Computed values

With rev-vdW-DF2, we obtain for TiAl(110) (γ phase, Al termination) with Zn on one top-plane Al site (4-atom cell indexing) a height of Zn above the clean surface's top atoms of 0.00 Å, a displacement of Zn from the lattice site of 0.00 Å, a distance from Zn to the nearest Al of 2.75 Å, a distance from Zn to the nearest Ti of 2.80 Å, a Bader charge of Zn of -0.56 e and a largest displacement of a host atom of 0.03 Å.